## K2VSeO5F (P21/c)
r2SCAN meta-GGA results
density: 2.87 g/cm³
energy above competing phases: 47 meV/atom
cohesive energy: 4.47 eV/atom

## BiScO4 (No. 109)
r2SCAN+rVV10 results
density: 6.85 g/cm³
energy above competing phases: 40 meV/atom
cohesive energy: 5.21 eV/atom

## Na3Ta8N12 (C2/m)
r2SCAN meta-GGA results
density: 10.62 g/cm³
energy above competing phases: 58 meV/atom
cohesive energy: 6.57 eV/atom
states at Fermi level: 0.16 per eV per atom

## Sr4MgSiTe2Se (P4/nmm)
r2SCAN+rVV10 results
density: 4.26 g/cm³
energy above competing phases: 31 meV/atom
cohesive energy: 4.03 eV/atom
states at Fermi level: 0.01 per eV per atom